Within MACE-MPA-0 (machine-learned potential), MgTi$_2$Ir$_2$ (P4/mbm, #127) is found to have a bulk modulus of 142 GPa.
Within PET-OMat-S (machine-learned potential), CuAg$_3$Zn$_2$Sn$_2$S$_8$ (P1, #1) is found to have a bulk modulus of 53 GPa.
HfAuAl (P-6m2, #187) was studied in PET-OMat-S (machine-learned potential), where its bulk modulus equals 127 GPa.
V$_4$Mo$_3$ (R-3m, #166) was studied in PET-OMAD-S (machine-learned potential), where its bulk modulus equals 205 GPa.
Within PET-OMat-S (machine-learned potential), Ba$_3$NiRu$_2$Ir$_3$Sb$_2$As$_4$ (P1, #1) is found to have a bulk modulus of 68 GPa.
Within MACE-MPA-0 (machine-learned potential), ordered HgSe$_{0.75}$S$_{0.25}$ (Cm, #8) is found to have a bulk modulus of 41 GPa.
Within HSE06, SrPd2As2P2 (Immm) is found to have a bulk modulus of 87 GPa.
Within PBEsol, TiFe$_3$Al$_2$ (P4/mmm, #123) is found to have a bulk modulus of 193 GPa.
Within r2SCAN, Cs$_4$Mg$_2$Cd$_2$Sb$_3$As (Fmm2, #42) is found to have a bulk modulus of 19 GPa.
Within PBEsol, Ba$_3$SrSe$_3$Te (Pmmm, #47) is found to have a bulk modulus of 39 GPa.
Within EAM (force field), W$_5$Al (C2/m, #12) is found to have a bulk modulus of 231 GPa.
Ba$_2$VO$_4$ (I4/mmm, #139) was studied in SevenNet-l3i5 (machine-learned potential), where its bulk modulus equals 77 GPa.
Within PBEsol, Sn2SiGe3 (I-4m2) is found to have a bulk modulus of 60 GPa.
Ga4AlP4Sb (Cm) was studied in PBEsol, where its bulk modulus equals 76 GPa.
Co$_4$Cu$_3$PtNi$_6$ (P1, #1) was studied in MACE-MPA-0 (machine-learned potential), where its bulk modulus equals 186 GPa.
Within MACE-MPA-0 (machine-learned potential), TlIn$_3$ZrTe$_4$ (P-1, #2) is found to have a bulk modulus of 17 GPa.
Within SevenNet-l3i5+D3(BJ) (machine-learned potential), Cd$_8$O$_2$SeS$_5$ (Pm, #6) is found to have a bulk modulus of 64 GPa.
Within PET-MAD-S 1.6+D3(BJ) (machine-learned potential), HgZn$_3$S$_3$Se (R3m, #160) is found to have a bulk modulus of 68 GPa.
Within PBEsol, Mg4In5Ga (P4/mmm) is found to have a bulk modulus of 46 GPa.
Within PBEsol, Ba2InGa3O8 (R-3m) is found to have a bulk modulus of 128 GPa.
HfZr$_2$N (R-3m, #166) was studied in PET-OMat-S (machine-learned potential), where its bulk modulus equals 118 GPa.
Pt$_3$RhNi$_2$Al$_6$ (I4mm, #107) was studied in PBEsol, where its bulk modulus equals 181 GPa.
SrRuGe$_3$ (P6$_3$/mmc, #194) was studied in PBEsol, where its bulk modulus equals 102 GPa.
SrAg$_2$SiTe$_3$Se (P1, #1) was studied in PET-OMat-S (machine-learned potential), where its bulk modulus equals 23 GPa.
MgHfTiAg (Cmm2, #35) was studied in r2SCAN, where its bulk modulus equals 87 GPa.
TiIrCuAl (F-43m, #216) was studied in PBEsol, where its bulk modulus equals 195 GPa.
Within r2SCAN, Ru$_2$Ni$_3$AlSi$_4$ (Cmmm, #65) is found to have a bulk modulus of 233 GPa.
Y4SeS2 (R-3m) was studied in PET-OMAD-S (machine-learned potential), where its bulk modulus equals 73 GPa.
Within rVV10, ordered GaTe0.25Se0.25S0.5 (Pm, #6) is found to have a bulk modulus of 29 GPa.
Within optB88-vdW, Li$_2$AgI$_3$ (Cmc2$_1$, #36) is found to have a bulk modulus of 18 GPa.
Within HSE06, Sr$_4$PoS$_3$ (Pm-3m, #221) is found to have a bulk modulus of 43 GPa.
Rh$_6$CoNiAl$_8$ (I4/mmm, #139) was studied in MACE-MPA-0 (machine-learned potential), where its bulk modulus equals 196 GPa.